Relaxed structures from a DFT study of these cases:
- a 2-atom Bi cluster on bare TaC(100)
- a single Bi adatom on bare TaC(100)
- a 3-atom Bi cluster on bare TaC(100)
- a 4-atom Bi cluster on bare TaC(100)
- a 5-atom Bi cluster on bare TaC(100)
- a 6-atom Bi cluster on bare TaC(100)

They can include metastable forms and reference structures, such as a clean host or a free molecule. Learned potentials proposed many of the starting structures, and made any amorphous part.

A slab (Bi5C52Ta52), relaxed in RPBE with the first 52 atoms held:
109
Lattice="11.3545 0 0 0 11.3545 0 0 0 25.2" pbc="T T F"
C 0 0 2
Ta 2.184 0.437 2
C 4.367 0.873 2
Ta 6.551 1.31 2
C 8.734 1.747 2
Ta 10.918 2.184 2
C 1.747 2.62 2
Ta 3.93 3.057 2
C 6.114 3.494 2
Ta 8.298 3.93 2
C 10.481 4.367 2
Ta 1.31 4.804 2
C 3.494 5.24 2
Ta 5.677 5.677 2
C 7.861 6.114 2
Ta 10.044 6.551 2
C 0.873 6.987 2
Ta 3.057 7.424 2
C 5.24 7.861 2
Ta 7.424 8.298 2
C 9.608 8.734 2
Ta 0.437 9.171 2
C 2.62 9.608 2
Ta 4.804 10.044 2
C 6.987 10.481 2
Ta 9.171 10.918 2
Ta 0 0 4.227
C 2.184 0.437 4.227
Ta 4.367 0.873 4.227
C 6.551 1.31 4.227
Ta 8.734 1.747 4.227
C 10.918 2.184 4.227
Ta 1.747 2.62 4.227
C 3.93 3.057 4.227
Ta 6.114 3.494 4.227
C 8.298 3.93 4.227
Ta 10.481 4.367 4.227
C 1.31 4.804 4.227
Ta 3.494 5.24 4.227
C 5.677 5.677 4.227
Ta 7.861 6.114 4.227
C 10.044 6.551 4.227
Ta 0.873 6.987 4.227
C 3.057 7.424 4.227
Ta 5.24 7.861 4.227
C 7.424 8.298 4.227
Ta 9.608 8.734 4.227
C 0.437 9.171 4.227
Ta 2.62 9.608 4.227
C 4.804 10.044 4.227
Ta 6.987 10.481 4.227
C 9.171 10.918 4.227
Ta 2.197 0.451 6.447
Ta 3.952 3.039 6.435
Ta 1.316 4.788 6.433
Ta 5.693 5.663 6.443
Ta 10.034 6.541 6.435
Ta 3.069 7.432 6.412
Ta 0.426 9.176 6.418
C 11.352 0.001 6.521
C 4.368 0.871 6.508
Ta 6.54 1.317 6.464
C 8.726 1.739 6.535
Ta 10.903 2.175 6.477
C 1.75 2.62 6.509
C 6.118 3.493 6.505
Ta 8.281 3.908 6.455
C 10.481 4.359 6.521
C 3.5 5.24 6.509
C 7.862 6.11 6.513
C 0.876 6.982 6.501
C 5.245 7.865 6.518
Ta 7.422 8.313 6.48
C 9.603 8.734 6.519
C 2.623 9.613 6.507
Ta 4.819 10.07 6.454
C 6.987 10.491 6.538
Ta 9.151 10.926 6.481
Ta 1.795 2.63 8.638
Ta 10.48 4.397 8.649
Ta 3.502 5.242 8.601
Ta 7.867 6.072 8.64
Ta 0.889 6.981 8.589
Ta 5.203 7.859 8.643
Ta 9.65 8.726 8.647
Ta 2.616 9.605 8.598
Ta 4.356 0.87 8.713
C 6.532 1.322 8.695
Ta 8.692 1.744 8.744
C 10.921 2.178 8.668
Ta 6.1 3.501 8.706
C 7.427 8.298 8.67
C 9.193 10.898 8.737
Ta 0.014 11.317 8.651
C 2.188 0.424 8.77
C 3.917 3.072 8.778
C 8.309 3.94 8.779
C 1.32 4.811 8.771
C 5.674 5.68 8.769
C 10.06 6.536 8.784
C 3.058 7.421 8.802
C 0.442 9.164 8.815
C 4.794 10.033 8.76
Ta 6.978 10.522 8.752
Bi 11.001 2.183 11.004
Bi 7.427 8.225 11.007
Bi 7.809 0.47 11.664
Bi 4.726 0.71 11.773
Bi 6.37 3.206 11.766

A slab (Bi5C52Ta52), relaxed in PBEsol with the first 52 atoms held:
109
Lattice="11.3545 0 0 0 11.3545 0 0 0 25.2" pbc="T T F"
C 0 0 2
Ta 2.184 0.437 2
C 4.367 0.873 2
Ta 6.551 1.31 2
C 8.734 1.747 2
Ta 10.918 2.184 2
C 1.747 2.62 2
Ta 3.93 3.057 2
C 6.114 3.494 2
Ta 8.298 3.93 2
C 10.481 4.367 2
Ta 1.31 4.804 2
C 3.494 5.24 2
Ta 5.677 5.677 2
C 7.861 6.114 2
Ta 10.044 6.551 2
C 0.873 6.987 2
Ta 3.057 7.424 2
C 5.24 7.861 2
Ta 7.424 8.298 2
C 9.608 8.734 2
Ta 0.437 9.171 2
C 2.62 9.608 2
Ta 4.804 10.044 2
C 6.987 10.481 2
Ta 9.171 10.918 2
Ta 0 0 4.227
C 2.184 0.437 4.227
Ta 4.367 0.873 4.227
C 6.551 1.31 4.227
Ta 8.734 1.747 4.227
C 10.918 2.184 4.227
Ta 1.747 2.62 4.227
C 3.93 3.057 4.227
Ta 6.114 3.494 4.227
C 8.298 3.93 4.227
Ta 10.481 4.367 4.227
C 1.31 4.804 4.227
Ta 3.494 5.24 4.227
C 5.677 5.677 4.227
Ta 7.861 6.114 4.227
C 10.044 6.551 4.227
Ta 0.873 6.987 4.227
C 3.057 7.424 4.227
Ta 5.24 7.861 4.227
C 7.424 8.298 4.227
Ta 9.608 8.734 4.227
C 0.437 9.171 4.227
Ta 2.62 9.608 4.227
C 4.804 10.044 4.227
Ta 6.987 10.481 4.227
C 9.171 10.918 4.227
Ta 2.198 0.453 6.406
Ta 6.538 1.318 6.42
Ta 10.902 2.176 6.435
Ta 3.952 3.038 6.394
Ta 8.281 3.909 6.412
Ta 1.316 4.786 6.393
Ta 5.694 5.663 6.403
Ta 10.033 6.541 6.395
Ta 3.07 7.432 6.375
Ta 7.421 8.315 6.438
Ta 0.425 9.175 6.378
Ta 4.819 10.07 6.411
Ta 9.151 10.927 6.436
C 11.351 0 6.473
C 4.369 0.871 6.459
C 8.724 1.739 6.482
C 1.752 2.62 6.464
C 6.119 3.492 6.455
C 10.48 4.36 6.474
C 3.5 5.239 6.467
C 7.862 6.109 6.467
C 0.875 6.981 6.459
C 5.245 7.866 6.471
C 9.604 8.735 6.471
C 2.623 9.614 6.465
C 6.987 10.493 6.484
Ta 3.502 5.24 8.527
Ta 0.89 6.98 8.515
Ta 2.616 9.605 8.524
Ta 4.357 0.869 8.615
C 6.534 1.321 8.613
Ta 8.69 1.748 8.645
C 10.921 2.178 8.582
Ta 1.796 2.629 8.559
Ta 6.1 3.5 8.608
Ta 10.478 4.399 8.568
Ta 7.866 6.073 8.56
Ta 5.201 7.858 8.563
C 7.427 8.298 8.584
Ta 9.652 8.728 8.565
Ta 0.016 11.315 8.568
C 2.189 0.424 8.69
C 3.918 3.071 8.697
C 8.311 3.944 8.691
C 1.319 4.809 8.684
C 5.674 5.68 8.688
C 10.059 6.537 8.695
C 3.058 7.42 8.706
C 0.442 9.164 8.717
C 4.793 10.03 8.674
Ta 6.976 10.524 8.651
C 9.197 10.896 8.654
Bi 10.971 2.171 10.858
Bi 7.426 8.258 10.86
Bi 7.877 0.427 11.448
Bi 4.847 0.675 11.583
Bi 6.481 3.128 11.573

A slab (Bi5C52Ta52), relaxed in RPBE with the first 52 atoms held:
109
Lattice="11.3545 0 0 0 11.3545 0 0 0 25.2" pbc="T T F"
C 0 0 2
Ta 2.184 0.437 2
C 4.367 0.873 2
Ta 6.551 1.31 2
C 8.734 1.747 2
Ta 10.918 2.184 2
C 1.747 2.62 2
Ta 3.93 3.057 2
C 6.114 3.494 2
Ta 8.298 3.93 2
C 10.481 4.367 2
Ta 1.31 4.804 2
C 3.494 5.24 2
Ta 5.677 5.677 2
C 7.861 6.114 2
Ta 10.044 6.551 2
C 0.873 6.987 2
Ta 3.057 7.424 2
C 5.24 7.861 2
Ta 7.424 8.298 2
C 9.608 8.734 2
Ta 0.437 9.171 2
C 2.62 9.608 2
Ta 4.804 10.044 2
C 6.987 10.481 2
Ta 9.171 10.918 2
Ta 0 0 4.227
C 2.184 0.437 4.227
Ta 4.367 0.873 4.227
C 6.551 1.31 4.227
Ta 8.734 1.747 4.227
C 10.918 2.184 4.227
Ta 1.747 2.62 4.227
C 3.93 3.057 4.227
Ta 6.114 3.494 4.227
C 8.298 3.93 4.227
Ta 10.481 4.367 4.227
C 1.31 4.804 4.227
Ta 3.494 5.24 4.227
C 5.677 5.677 4.227
Ta 7.861 6.114 4.227
C 10.044 6.551 4.227
Ta 0.873 6.987 4.227
C 3.057 7.424 4.227
Ta 5.24 7.861 4.227
C 7.424 8.298 4.227
Ta 9.608 8.734 4.227
C 0.437 9.171 4.227
Ta 2.62 9.608 4.227
C 4.804 10.044 4.227
Ta 6.987 10.481 4.227
C 9.171 10.918 4.227
Ta 2.17 0.434 6.434
Ta 3.934 3.058 6.428
Ta 8.301 3.917 6.434
Ta 1.312 4.8 6.428
Ta 5.676 5.681 6.428
Ta 10.041 6.564 6.434
Ta 3.054 7.422 6.428
Ta 4.817 10.047 6.434
C 4.369 0.873 6.509
Ta 6.59 1.285 6.5
C 8.737 1.739 6.517
Ta 10.893 2.144 6.5
C 1.744 2.617 6.511
C 6.118 3.49 6.511
C 10.48 4.365 6.509
C 3.494 5.24 6.501
C 7.861 6.116 6.509
C 0.87 6.991 6.511
C 5.244 7.864 6.511
Ta 7.449 8.337 6.5
C 9.605 8.742 6.517
Ta 0.398 9.195 6.5
C 2.618 9.608 6.509
C 6.995 10.483 6.517
Ta 9.171 10.918 6.488
C 11.347 11.352 6.517
Ta 4.356 0.876 8.609
Ta 1.759 2.627 8.613
Ta 6.107 3.505 8.613
Ta 10.484 4.378 8.609
Ta 3.494 5.24 8.599
Ta 7.858 6.103 8.608
Ta 0.881 6.976 8.613
Ta 5.229 7.854 8.613
Ta 2.631 9.604 8.609
C 6.512 1.339 8.735
C 10.946 2.222 8.735
C 7.396 8.259 8.736
C 0.475 9.142 8.735
C 9.171 10.918 8.675
Ta 0.008 -0.001 8.758
C 2.198 0.438 8.773
Ta 8.735 1.754 8.758
C 3.929 3.063 8.793
C 8.296 3.944 8.773
C 1.316 4.806 8.793
C 5.671 5.676 8.793
C 10.046 6.537 8.773
C 3.059 7.418 8.793
Ta 9.607 8.727 8.758
C 4.79 10.043 8.773
Ta 6.98 10.482 8.758
Bi 7.152 0.917 11.329
Bi 10.526 1.584 11.327
Bi 7.82 8.902 11.331
Bi 11.188 9.565 11.33
Bi 9.172 10.921 13.405

A slab (Bi5C52Ta52), relaxed in PBEsol with the first 52 atoms held:
109
Lattice="11.3545 0 0 0 11.3545 0 0 0 25.2" pbc="T T F"
C 0 0 2
Ta 2.184 0.437 2
C 4.367 0.873 2
Ta 6.551 1.31 2
C 8.734 1.747 2
Ta 10.918 2.184 2
C 1.747 2.62 2
Ta 3.93 3.057 2
C 6.114 3.494 2
Ta 8.298 3.93 2
C 10.481 4.367 2
Ta 1.31 4.804 2
C 3.494 5.24 2
Ta 5.677 5.677 2
C 7.861 6.114 2
Ta 10.044 6.551 2
C 0.873 6.987 2
Ta 3.057 7.424 2
C 5.24 7.861 2
Ta 7.424 8.298 2
C 9.608 8.734 2
Ta 0.437 9.171 2
C 2.62 9.608 2
Ta 4.804 10.044 2
C 6.987 10.481 2
Ta 9.171 10.918 2
Ta 0 0 4.227
C 2.184 0.437 4.227
Ta 4.367 0.873 4.227
C 6.551 1.31 4.227
Ta 8.734 1.747 4.227
C 10.918 2.184 4.227
Ta 1.747 2.62 4.227
C 3.93 3.057 4.227
Ta 6.114 3.494 4.227
C 8.298 3.93 4.227
Ta 10.481 4.367 4.227
C 1.31 4.804 4.227
Ta 3.494 5.24 4.227
C 5.677 5.677 4.227
Ta 7.861 6.114 4.227
C 10.044 6.551 4.227
Ta 0.873 6.987 4.227
C 3.057 7.424 4.227
Ta 5.24 7.861 4.227
C 7.424 8.298 4.227
Ta 9.608 8.734 4.227
C 0.437 9.171 4.227
Ta 2.62 9.608 4.227
C 4.804 10.044 4.227
Ta 6.987 10.481 4.227
C 9.171 10.918 4.227
Ta 2.171 0.434 6.395
Ta 3.931 3.06 6.389
Ta 8.3 3.918 6.395
Ta 1.313 4.803 6.389
Ta 5.674 5.678 6.389
Ta 10.041 6.564 6.395
Ta 3.056 7.421 6.389
Ta 4.817 10.047 6.395
Ta 9.171 10.918 6.44
C 4.37 0.873 6.464
Ta 6.591 1.286 6.452
C 8.738 1.738 6.465
Ta 10.893 2.144 6.453
C 1.743 2.617 6.466
C 6.117 3.49 6.466
C 10.48 4.365 6.465
C 3.494 5.24 6.457
C 7.862 6.117 6.464
C 0.87 6.991 6.466
C 5.244 7.864 6.466
Ta 7.449 8.337 6.452
C 9.604 8.743 6.465
Ta 0.397 9.196 6.452
C 2.618 9.608 6.465
C 6.996 10.485 6.465
C 11.346 11.351 6.465
Ta 4.355 0.877 8.534
Ta 1.754 2.629 8.537
Ta 6.106 3.501 8.537
Ta 10.485 4.379 8.534
Ta 3.494 5.241 8.523
Ta 7.858 6.102 8.534
Ta 0.882 6.98 8.537
Ta 5.233 7.852 8.537
Ta 2.632 9.604 8.534
C 9.171 10.918 8.594
Ta 0.009 -0.001 8.653
C 2.198 0.438 8.685
C 6.511 1.339 8.652
Ta 8.736 1.756 8.653
C 10.947 2.223 8.652
C 3.928 3.063 8.699
C 8.296 3.945 8.685
C 1.316 4.806 8.699
C 5.672 5.675 8.699
C 10.046 6.537 8.685
C 3.059 7.418 8.699
C 7.396 8.258 8.652
Ta 9.607 8.725 8.653
C 0.476 9.142 8.652
C 4.79 10.043 8.685
Ta 6.978 10.482 8.653
Bi 7.171 0.905 11.157
Bi 10.512 1.564 11.157
Bi 7.83 8.918 11.157
Bi 11.17 9.577 11.158
Bi 9.17 10.918 13.162

A slab (Bi6C52Ta52), relaxed in r2SCAN+rVV10 with the first 52 atoms held:
110
Lattice="11.3545 0 0 0 11.3545 0 0 0 25.2" pbc="T T F"
C 0 0 2
Ta 2.184 0.437 2
C 4.367 0.873 2
Ta 6.551 1.31 2
C 8.734 1.747 2
Ta 10.918 2.184 2
C 1.747 2.62 2
Ta 3.93 3.057 2
C 6.114 3.494 2
Ta 8.298 3.93 2
C 10.481 4.367 2
Ta 1.31 4.804 2
C 3.494 5.24 2
Ta 5.677 5.677 2
C 7.861 6.114 2
Ta 10.044 6.551 2
C 0.873 6.987 2
Ta 3.057 7.424 2
C 5.24 7.861 2
Ta 7.424 8.298 2
C 9.608 8.734 2
Ta 0.437 9.171 2
C 2.62 9.608 2
Ta 4.804 10.044 2
C 6.987 10.481 2
Ta 9.171 10.918 2
Ta 0 0 4.227
C 2.184 0.437 4.227
Ta 4.367 0.873 4.227
C 6.551 1.31 4.227
Ta 8.734 1.747 4.227
C 10.918 2.184 4.227
Ta 1.747 2.62 4.227
C 3.93 3.057 4.227
Ta 6.114 3.494 4.227
C 8.298 3.93 4.227
Ta 10.481 4.367 4.227
C 1.31 4.804 4.227
Ta 3.494 5.24 4.227
C 5.677 5.677 4.227
Ta 7.861 6.114 4.227
C 10.044 6.551 4.227
Ta 0.873 6.987 4.227
C 3.057 7.424 4.227
Ta 5.24 7.861 4.227
C 7.424 8.298 4.227
Ta 9.608 8.734 4.227
C 0.437 9.171 4.227
Ta 2.62 9.608 4.227
C 4.804 10.044 4.227
Ta 6.987 10.481 4.227
C 9.171 10.918 4.227
Ta 2.196 0.427 6.4
Ta 6.567 1.317 6.444
Ta 10.898 2.174 6.389
Ta 3.954 3.059 6.417
Ta 8.276 3.898 6.41
Ta 1.319 4.824 6.387
Ta 10.031 6.562 6.404
Ta 3.069 7.424 6.431
Ta 7.414 8.303 6.41
Ta 0.421 9.175 6.444
Ta 4.824 10.049 6.446
Ta 9.16 10.929 6.431
C 0.002 -0.001 6.487
C 4.376 0.879 6.5
C 8.734 1.743 6.468
C 1.75 2.62 6.48
C 6.11 3.485 6.467
C 10.476 4.369 6.478
C 3.495 5.242 6.488
Ta 5.663 5.66 6.455
C 7.852 6.105 6.49
C 0.865 6.995 6.494
C 5.239 7.862 6.461
C 9.597 8.74 6.499
C 2.622 9.608 6.477
C 6.995 10.479 6.475
Ta 1.742 2.624 8.542
Ta 10.484 4.357 8.54
Ta 11.346 0.054 8.594
C 6.571 1.276 8.645
Ta 8.749 1.762 8.646
C 3.9 3.06 8.645
Ta 6.128 3.482 8.627
Ta 3.439 5.229 8.62
Ta 7.895 6.103 8.57
Ta 0.857 6.95 8.587
Ta 5.255 7.83 8.588
C 7.417 8.261 8.646
C 0.438 9.171 8.613
Ta 2.631 9.62 8.573
Ta 7.006 10.5 8.632
C 9.202 10.936 8.632
C 2.197 0.456 8.707
Ta 4.371 0.914 8.65
C 10.929 2.192 8.724
C 8.303 3.933 8.72
C 5.684 5.691 8.707
C 10.031 6.546 8.728
C 3.04 7.429 8.694
Ta 9.55 8.749 8.654
C 4.798 10.059 8.703
C 1.302 4.807 8.751
Bi 0.367 9.283 10.911
Bi 5.338 5.296 11.073
Bi 5.013 9.611 11.054
Bi 5.439 2.198 11.405
Bi 8.092 9.82 11.467
Bi 8.392 1.482 11.665

A slab (Bi6C52Ta52), relaxed in r2SCAN+rVV10 with the first 52 atoms held:
110
Lattice="11.3545 0 0 0 11.3545 0 0 0 25.2" pbc="T T F"
C 0 0 2
Ta 2.184 0.437 2
C 4.367 0.873 2
Ta 6.551 1.31 2
C 8.734 1.747 2
Ta 10.918 2.184 2
C 1.747 2.62 2
Ta 3.93 3.057 2
C 6.114 3.494 2
Ta 8.298 3.93 2
C 10.481 4.367 2
Ta 1.31 4.804 2
C 3.494 5.24 2
Ta 5.677 5.677 2
C 7.861 6.114 2
Ta 10.044 6.551 2
C 0.873 6.987 2
Ta 3.057 7.424 2
C 5.24 7.861 2
Ta 7.424 8.298 2
C 9.608 8.734 2
Ta 0.437 9.171 2
C 2.62 9.608 2
Ta 4.804 10.044 2
C 6.987 10.481 2
Ta 9.171 10.918 2
Ta 0 0 4.227
C 2.184 0.437 4.227
Ta 4.367 0.873 4.227
C 6.551 1.31 4.227
Ta 8.734 1.747 4.227
C 10.918 2.184 4.227
Ta 1.747 2.62 4.227
C 3.93 3.057 4.227
Ta 6.114 3.494 4.227
C 8.298 3.93 4.227
Ta 10.481 4.367 4.227
C 1.31 4.804 4.227
Ta 3.494 5.24 4.227
C 5.677 5.677 4.227
Ta 7.861 6.114 4.227
C 10.044 6.551 4.227
Ta 0.873 6.987 4.227
C 3.057 7.424 4.227
Ta 5.24 7.861 4.227
C 7.424 8.298 4.227
Ta 9.608 8.734 4.227
C 0.437 9.171 4.227
Ta 2.62 9.608 4.227
C 4.804 10.044 4.227
Ta 6.987 10.481 4.227
C 9.171 10.918 4.227
Ta 2.183 0.434 6.385
Ta 6.55 1.323 6.395
Ta 10.912 2.198 6.397
Ta 3.926 3.074 6.405
Ta 10.043 6.551 6.439
Ta 3.045 7.404 6.414
Ta 4.811 10.035 6.389
Ta 9.174 10.909 6.4
C 4.368 0.875 6.472
C 8.733 1.754 6.485
C 1.741 2.623 6.48
C 6.113 3.502 6.492
Ta 8.313 3.974 6.475
C 10.471 4.375 6.476
Ta 1.271 4.834 6.466
C 3.487 5.241 6.47
Ta 5.686 5.682 6.458
C 7.87 6.118 6.51
C 0.864 6.985 6.484
C 5.244 7.856 6.494
Ta 7.463 8.27 6.475
C 9.609 8.728 6.477
Ta 0.41 9.129 6.462
C 2.619 9.602 6.48
C 6.991 10.479 6.484
C -0.001 11.353 6.477
Ta 4.359 0.862 8.537
Ta 0.003 0.013 8.551
Ta 8.739 1.74 8.559
Ta 1.753 2.595 8.554
Ta 6.101 3.442 8.595
Ta 3.43 5.223 8.593
C 5.698 5.682 8.644
C 10.046 6.553 8.606
Ta 5.214 7.907 8.595
Ta 2.616 9.616 8.553
Ta 6.986 10.5 8.557
C 2.188 0.441 8.718
C 6.542 1.308 8.736
C 10.918 2.17 8.704
C 3.922 3.039 8.693
C 8.264 3.891 8.677
Ta 10.512 4.349 8.671
C 1.345 4.769 8.684
Ta 0.865 6.998 8.703
C 3.053 7.434 8.685
C 7.381 8.326 8.675
Ta 9.629 8.766 8.674
C 0.467 9.219 8.662
C 4.8 10.049 8.732
C 9.172 10.933 8.706
Ta 7.922 6.126 8.767
Bi 5.303 5.617 10.934
Bi 8.824 4.503 11.229
Bi 0.725 5.224 11.223
Bi 8.102 7.993 11.214
Bi 0.038 8.575 11.219
Bi 10.054 6.574 13.233

A slab (Bi6C52Ta52), relaxed in RPBE with the first 52 atoms held:
110
Lattice="11.3545 0 0 0 11.3545 0 0 0 25.2" pbc="T T F"
C 0 0 2
Ta 2.184 0.437 2
C 4.367 0.873 2
Ta 6.551 1.31 2
C 8.734 1.747 2
Ta 10.918 2.184 2
C 1.747 2.62 2
Ta 3.93 3.057 2
C 6.114 3.494 2
Ta 8.298 3.93 2
C 10.481 4.367 2
Ta 1.31 4.804 2
C 3.494 5.24 2
Ta 5.677 5.677 2
C 7.861 6.114 2
Ta 10.044 6.551 2
C 0.873 6.987 2
Ta 3.057 7.424 2
C 5.24 7.861 2
Ta 7.424 8.298 2
C 9.608 8.734 2
Ta 0.437 9.171 2
C 2.62 9.608 2
Ta 4.804 10.044 2
C 6.987 10.481 2
Ta 9.171 10.918 2
Ta 0 0 4.227
C 2.184 0.437 4.227
Ta 4.367 0.873 4.227
C 6.551 1.31 4.227
Ta 8.734 1.747 4.227
C 10.918 2.184 4.227
Ta 1.747 2.62 4.227
C 3.93 3.057 4.227
Ta 6.114 3.494 4.227
C 8.298 3.93 4.227
Ta 10.481 4.367 4.227
C 1.31 4.804 4.227
Ta 3.494 5.24 4.227
C 5.677 5.677 4.227
Ta 7.861 6.114 4.227
C 10.044 6.551 4.227
Ta 0.873 6.987 4.227
C 3.057 7.424 4.227
Ta 5.24 7.861 4.227
C 7.424 8.298 4.227
Ta 9.608 8.734 4.227
C 0.437 9.171 4.227
Ta 2.62 9.608 4.227
C 4.804 10.044 4.227
Ta 6.987 10.481 4.227
C 9.171 10.918 4.227
Ta 2.195 0.429 6.434
Ta 10.898 2.175 6.424
Ta 8.278 3.901 6.447
Ta 1.319 4.82 6.421
Ta 10.033 6.56 6.437
Ta 7.415 8.304 6.442
C 4.375 0.878 6.53
Ta 6.566 1.315 6.48
C 8.734 1.744 6.501
C 1.749 2.62 6.506
Ta 3.953 3.059 6.45
C 6.11 3.486 6.501
C 10.476 4.369 6.502
C 3.496 5.242 6.516
Ta 5.663 5.663 6.486
C 7.852 6.106 6.518
C 0.866 6.995 6.523
Ta 3.066 7.425 6.464
C 5.239 7.862 6.492
C 9.599 8.739 6.526
Ta 0.426 9.174 6.476
C 2.622 9.608 6.505
Ta 4.821 10.048 6.48
C 6.993 10.479 6.507
Ta 9.161 10.927 6.465
C 0.003 11.353 6.517
Ta 11.35 0.048 8.649
Ta 1.741 2.625 8.594
Ta 10.484 4.359 8.593
Ta 7.889 6.103 8.624
Ta 0.859 6.953 8.646
Ta 5.25 7.836 8.647
Ta 2.632 9.619 8.634
Ta 4.37 0.91 8.704
C 6.569 1.281 8.722
Ta 8.749 1.76 8.708
C 3.904 3.059 8.717
Ta 6.125 3.482 8.693
Ta 3.444 5.232 8.676
C 7.417 8.266 8.716
Ta 9.558 8.744 8.704
C 0.435 9.172 8.685
Ta 7.006 10.494 8.696
C 9.199 10.932 8.706
C 2.194 0.456 8.776
C 10.93 2.193 8.794
C 8.303 3.934 8.789
C 1.301 4.805 8.824
C 5.682 5.689 8.779
C 10.031 6.543 8.799
C 3.041 7.429 8.761
C 4.8 10.056 8.774
Bi 0.387 9.259 11.029
Bi 5.322 5.324 11.199
Bi 5.002 9.634 11.181
Bi 5.445 2.2 11.561
Bi 8.129 9.824 11.617
Bi 8.447 1.521 11.808

A slab (Bi6C52Ta52), relaxed in PBEsol with the first 52 atoms held:
110
Lattice="11.3545 0 0 0 11.3545 0 0 0 25.2" pbc="T T F"
C 0 0 2
Ta 2.184 0.437 2
C 4.367 0.873 2
Ta 6.551 1.31 2
C 8.734 1.747 2
Ta 10.918 2.184 2
C 1.747 2.62 2
Ta 3.93 3.057 2
C 6.114 3.494 2
Ta 8.298 3.93 2
C 10.481 4.367 2
Ta 1.31 4.804 2
C 3.494 5.24 2
Ta 5.677 5.677 2
C 7.861 6.114 2
Ta 10.044 6.551 2
C 0.873 6.987 2
Ta 3.057 7.424 2
C 5.24 7.861 2
Ta 7.424 8.298 2
C 9.608 8.734 2
Ta 0.437 9.171 2
C 2.62 9.608 2
Ta 4.804 10.044 2
C 6.987 10.481 2
Ta 9.171 10.918 2
Ta 0 0 4.227
C 2.184 0.437 4.227
Ta 4.367 0.873 4.227
C 6.551 1.31 4.227
Ta 8.734 1.747 4.227
C 10.918 2.184 4.227
Ta 1.747 2.62 4.227
C 3.93 3.057 4.227
Ta 6.114 3.494 4.227
C 8.298 3.93 4.227
Ta 10.481 4.367 4.227
C 1.31 4.804 4.227
Ta 3.494 5.24 4.227
C 5.677 5.677 4.227
Ta 7.861 6.114 4.227
C 10.044 6.551 4.227
Ta 0.873 6.987 4.227
C 3.057 7.424 4.227
Ta 5.24 7.861 4.227
C 7.424 8.298 4.227
Ta 9.608 8.734 4.227
C 0.437 9.171 4.227
Ta 2.62 9.608 4.227
C 4.804 10.044 4.227
Ta 6.987 10.481 4.227
C 9.171 10.918 4.227
Ta 2.193 0.428 6.396
Ta 6.566 1.315 6.432
Ta 10.899 2.174 6.384
Ta 3.952 3.059 6.408
Ta 8.278 3.902 6.402
Ta 1.319 4.821 6.381
Ta 5.665 5.662 6.439
Ta 10.033 6.563 6.396
Ta 3.067 7.423 6.422
C 5.239 7.862 6.449
Ta 7.415 8.303 6.404
Ta 0.424 9.174 6.436
Ta 4.822 10.049 6.438
Ta 9.163 10.928 6.42
C 0.002 -0.001 6.468
C 4.376 0.879 6.48
C 8.734 1.742 6.451
C 1.75 2.62 6.463
C 6.111 3.485 6.451
C 10.476 4.37 6.461
C 3.496 5.241 6.47
C 7.852 6.106 6.473
C 0.866 6.995 6.475
C 9.597 8.741 6.476
C 2.623 9.608 6.461
C 6.994 10.479 6.457
Ta 1.742 2.624 8.523
Ta 10.484 4.36 8.518
Ta 11.347 0.052 8.569
Ta 4.366 0.91 8.613
C 6.569 1.28 8.643
Ta 8.753 1.761 8.604
C 3.903 3.059 8.642
Ta 6.133 3.481 8.593
Ta 3.441 5.228 8.588
Ta 7.893 6.104 8.551
Ta 0.861 6.951 8.564
Ta 5.252 7.832 8.567
C 7.414 8.262 8.643
Ta 9.554 8.744 8.615
C 0.435 9.172 8.598
Ta 2.632 9.616 8.555
Ta 7.007 10.502 8.6
C 9.203 10.934 8.626
C 2.195 0.454 8.691
C 10.931 2.193 8.702
C 8.305 3.934 8.701
C 1.302 4.806 8.722
C 5.683 5.688 8.674
C 10.033 6.545 8.706
C 3.041 7.428 8.686
C 4.797 10.056 8.673
Bi 0.349 9.271 10.875
Bi 5.375 5.311 11.01
Bi 5.033 9.702 11.002
Bi 5.475 2.186 11.337
Bi 8.141 9.788 11.4
Bi 8.408 1.437 11.608
